[mTASK] Na2SrSe2 (space group P-3m1), -1% biaxial strain in the (11-20) plane (remark: doubtful): electron effective mass = 0.67 electron masses
[DFT (LDA)] LiZrPt2 (space group P4/mmm): density of states within about 0.2 eV of the Fermi level = 0.351 states/eV per atom, mean Fermi velocity = 5.950 10⁵ m/s